Calculated properties

HSE06 run on In3Al2PSb4 in R3m, (11-20) surface, 6.6 Å film (remark: doubtful: it includes the strain energy of another functional's geometry) finished: surface energy = 0.5 J/m2
PBEsol run on La2Rh2Pd(100) slab in P4/mbm, tetragonal, 7.4 Å thick finished: surface energy = 1.3 J/m2